B3LYP-D4/C-PCM gives the first intermediate in the aqueous cleavage of the Ge-O bond of Ge(OH)3-OGeH3 (a cluster model of GeO2) by HF with H3O⁺ (3 further explicit waters, etchant at 1 mol/L, its parts already together, associative path; at this point: adduct) an interatomic distance r(Ge-O) for the bond to the departing group of 1.782 Å, a new Ge–F bond length of 1.860 Å and an angle between the newly formed bond and the leaving-group bond of 93 °.
RPBE//rev-vdW-DF2 predicts that the reaction CH2CHCH2* → CH2CH* + CH2* on Si-terminated PtSi(011) (axes b < a < c) has an activation energy (E_a) relative to the adsorbed reactant state of 1.87 eV.
r2SCAN meta-GGA gives Hf0.5Zr0.5O2 (Pca2₁) (stress-free, one quasi-random Hf16Zr16O64 cell, uniform polarization reversal through the tetragonal structure) (remark: the same calculation in r2SCAN+rVV10 missed its lab check; real films switch at far lower fields) an intrinsic coercive field from the maximum slope of the switching path, forward of 14.2 MV/cm and an E_c (intrinsic, max. path slope, backward) of 14.3 MV/cm.
r²SCAN+rVV10 with spin–orbit coupling predicts that vanadium on Hf's site beside a vacancy of S in free-standing monolayer 1T-HfS2 (remark: such values missed their lab check) has a (1+/2+) level relative to the valence band maximum of 0.11 eV, a (1+/2+) level's depth below the conduction band minimum of 1.46 eV, a Fermi-level position of the +2/+1 charge-state transition, with the vacuum level as zero of -6.53 eV, a (0/1+) level relative to the valence band maximum of 0.86 eV, a donor ionization energy (0/1+) of 0.70 eV and a Fermi-level position of the +1/0 charge-state transition, with the vacuum level as zero of -5.78 eV.
r2SCAN meta-GGA gives V_Zr–H_i in monoclinic zirconia (in its lowest form at each charge) (remark: not checked against measurements) a V_rel (q = -3, E_F = VBM) of 7.6 Å^3, a relaxation volume for q = -3, E_F at the CBM of 7.3 Å^3, a dΔE_f/dε for (001) in-plane biaxial strain (positive in tension), q = -3, ε_F = 0 at the VBM of -155 meV/% and a slope of defect formation energy vs. tensile strain, uniaxial stress along [100], charge -3, Fermi level at the valence band edge of -146 meV/%.
ωB97M-V/SMD//B3LYP-D4 gives the aqueous cleavage of the Si-N bond of Si(NH2)3-NHCH3 (a cluster model of SiCN) by F⁻ (3 further explicit waters, etchant at 1 mol/L, associative path) (remark: this method missed its lab check; in ωB97M-V/SMD it lies below a neighboring minimum, so is no barrier from that side) a relative Gibbs energy of TS2 (hydrogen transfer, 25 °C, separated reactants as zero) of 53.2 kJ mol⁻¹.
DFT-LDA gives wurtzite AlN with 25% La on the cation sublattice, the La atoms filling neighboring basal planes in turn (stress-free, Al36La12N48 cell, uniform polarization reversal through the layered hexagonal structure) (remark: not checked against measurements; the saddle didn't fully converge) a ferroelectric switching energy barrier of 286.5 meV per formula unit.
r2SCAN meta-GGA gives an O atom (bonded to 2 In and 1 Zn; 3.93 Å from the defect) at an O vacancy holding one H (charge -1; as H on metal; the missing O was bonded to 1 In and 3 Zn; nearest metals Zn at 1.9 Å, Zn at 2.0 Å, Zn at 2.1 Å, In at 2.1 Å and Zn at 3.0 Å) in amorphous In-Zn oxide (In:Zn = 1:3) (remark: such values missed their lab check; a learned potential made the glass; it may ionize in a larger cell; metals trap two of the electrons, and in HSE06 such forms are almost never as stable as charge +1) a ¹⁷O NMR quadrupolar coupling parameter C_Q of 3.93 MHz and a quadrupolar asymmetry parameter η_Q of 0.70.
optB88-vdW//rev-vdW-DF2 gives the splitting of SiBrCH3* into CH3* and SiBr* on the tetragonal MoSi2(112) surface with silicon as the outermost layer (remark: not checked against measurements; the surface itself rearranges) a reaction energy with each species adsorbed separately of -0.04 eV.
HSE06 hybrid DFT predicts that Si on O's site in α-Ga2O3 [R-3c] (remark: this charge state isn't settled) has a nearest-neighbour distance d_NN of Si (neighbour: O), charge 0 of 1.78 Å, a silicon displacement from the lattice site in the 0 charge state of 0.90 Å, a nearest-neighbour distance d_NN of Si (neighbour: Ga), charge -2 of 2.16 Å and a silicon displacement from the lattice site in the -2 charge state of 0.05 Å.
ωB97M-V//r²SCAN+rVV10 gives the reaction SiH2Cl* + H* → SiH2* + HCl(g) (elimination from an adsorbed fragment; the group's Cl leaves with the other site's H, and its Si atom bonds to that site) at two neighbouring atoms of a step's edge (Si-SiH2Cl and Si-H) on 4H-polytype SiC, (000-1) surface with bilayer steps, remaining dangling bonds terminated by H (2.62 nm² cell) (remark: not checked against measurements) a reaction energy to the separated products of 2.55 eV, an energy change of reaction up to the adsorbed products of 2.30 eV and a desorption energy of the gaseous product of 0.24 eV.
r2SCAN meta-GGA predicts that the Σ13 (320)[001] symmetric tilt grain boundary in rutile SnO2 (remark: from thin grains and few k-points, so it can be tenths of an eV off; may depend on the cell's size) has an E_HO − E_VBM(bulk) of -0.05 eV and a lowest unoccupied state relative to the bulk CB minimum of -0.24 eV.
HSE06 (relaxed in HSE06) gives O interstitial in amorphous In-Ga-Zn-O (In:Ga:Zn = 1:3:2) (mean over sites) (remark: a learned potential made the glass; not checked against measurements, and a related check on crystals missed; the RPA puts such levels lower in energy) a (2−/0) level's depth below the conduction band minimum of 1.32 eV.
rev-vdW-DF2 predicts that the band of the antisymmetric Si-O stretch of O bonded to two Si (the lower in wavenumber of 2 such; 3 modes per cell) on α-cristobalite SiO2(101) with 2.4 OSiMe3 and 2.4 OH per nm² (1.6 nm² cell) (remark: one of several forms of this termination) has a d_avg of the bonds involved in the stretching mode of 1.640 Å.
transition-state theory on rev-vdW-DF2//r²SCAN+rVV10 gives the reaction [C6H6N]* + HfI4 → I* + [C6H6N]HfI3 at a full inhibitor layer of aniline (bound by aniline + OH* → C6H6N* + H2O; 4.2 per nm²) on amorphous HfO2 surface with an OH density of 6.7 nm⁻² (1.19 nm² cell, gas at 10 Pa) (remark: not checked against measurements; from a constrained structure, not a true saddle; one patch of a glass that a learned potential made; with estimated vibrations) an Arrhenius parameter E_a for the rate constant from the adsorbed state at 250 °C of 1.51 eV, a base-10 logarithm of the unimolecular rate constant from the adsorbed state in s⁻¹ at 250 °C of -2.5, a log k_b (base 10, backward reaction, s⁻¹) at 250 °C of -0.3 and a decadic logarithm of the reaction probability per incident molecule at 250 °C of -16.6.
RPBE//rev-vdW-DF2 gives the cyclo-CH2CH2CH2CH2CH adsorption structure on Ni(111) (remark: the same calculation in rev-vdW-DF2 missed its lab check) a formation energy (reference species: CH4(g), H2(g)) of 5.58 eV.
r²SCAN+rVV10 gives the reaction Cl* + H* → HCl(g) (recombinative desorption; both atoms leave one Ge atom) with both atoms from the first of two neighbouring top atoms that aren't dimerised (GeH-Cl and GeH-H) on H-terminated Si(001)-(2×1) except at the reaction site (2.36 nm² cell) (remark: not checked against measurements) a reaction energy to the separated products of 1.49 eV, an energy change of reaction up to the adsorbed products of 1.24 eV and a desorption energy of the gaseous product of 0.25 eV.
HSE06 hybrid DFT gives the O vacancy in TaN(001)/a-HfO2/TaN(001) (9.1 Å from the electrode's outer plane at interface 1, in the amorphous HfO2, at a site bonded to 4 Hf, 8.0×10¹³ per cm²) (remark: one site in one model; not checked against measurements) a formation energy with the electron reservoir at the electrode Fermi level and O2 molecules as the atomic reservoir of 6.10 eV, a gettering energy of this site's O into interior interstitial sites of the electrode (negative = favorable) of 5.57 eV, an energy to transfer this site's O onto an already vacant N site of the electrode (negative if energetically favourable) of 4.57 eV and a ΔE for O transfer from this site to the nearest interface (negative = exothermic) of 1.06 eV.
r2SCAN meta-GGA gives an O atom (bonded to 2 In and 2 Zn; 3.04 Å from the defect) at an O vacancy (charge 0; the missing O was bonded to 1 In, 1 Ga and 1 Zn; nearest metals In at 1.4 Å, Ga at 1.4 Å, Zn at 2.6 Å, Zn at 3.4 Å and Zn at 3.5 Å) in low-density amorphous InGaZnO4 (5.24 g/cm³) (remark: not checked against measurements; a learned potential made the glass; with the core hole its sign may differ) an O 1s binding energy shift in the initial-state approximation, relative to the O mean in the pristine film of 0.21 eV and an initial-state contribution to the O 1s binding energy shift, referenced to the same atom with no defect present of -0.13 eV.
r²SCAN+rVV10 gives one H2O molecule in hydrogenated amorphous silicon nitride (SiN:H) with 20% H (modelled as Si44N62H26) (at one cell's bottleneck, centred 0.62 Å from the nearest atom of the undisturbed glass, closest contact H to H 1.40 Å) (remark: not checked against measurements; the glass is a bond-switching model; for the intact gas, which may also react with the glass) a bottleneck energy of the easiest permeation path through the glass, relative to the permeant in vacuum of 1.63 eV, a diffusion activation energy E_D (maximum along the most favourable pathway through the glass, measured from the most stable site) of 2.32 eV and a ZPE-corrected minus uncorrected permeation barrier of 0.09 eV.
ωB97M-V//ωB97X-D3(BJ) gives electron-impact polar dissociation of In(OAc) gas to OAc⁻ + In⁺ (remark: not checked against measurements) a thermochemical threshold at 0 K of 6.95 eV.
B3LYP-D4/C-PCM predicts that the third transition state for cleavage of the Si–Ge bond in the SiGe cluster model Si(GeH3)(OH)2-GeH3 by HF2⁻ in aqueous solution (no further explicit waters, etchant at 1 mol/L, associative path; at this point: 2 H transfers) has an interatomic distance r(Si-Ge) for the bond to the departing group of 4.184 Å and an imaginary frequency (absolute value) of 850 cm^-1.
harmonic transition-state theory on r²SCAN+rVV10//rev-vdW-DF2 gives the reaction MoH(EtCp)* → MoH* + (EtCp)* on Mo(110) (remark: the same calculation in rev-vdW-DF2 missed its lab check on barriers; the saddle has no imaginary mode on a rigid slab) a log10 of the forward rate coefficient in s⁻¹ at 200 °C of 7.4, a log10 of the forward rate coefficient in s⁻¹ at 300 °C of 8.4, a log10 of the forward rate coefficient in s⁻¹ at 400 °C of 9.1 and a log10(k_rev/s⁻¹) at 300 °C, per site at unit coverages of 10.1.
r2SCAN meta-GGA gives ZrMoSi [Pnma, #62] (r2SCAN structure, axes b < a < c) a ρλ along the a axis at constant λ of 17.8 ×10⁻¹⁶ Ω m², a ρλ along the b axis at constant λ of 27.6 ×10⁻¹⁶ Ω m², a ρλ along the c axis at constant λ of 21.3 ×10⁻¹⁶ Ω m² and a resistivity scaling figure of merit ρλ (constant-λ approximation, from orientation-averaged σ) of 21.5 ×10⁻¹⁶ Ω m².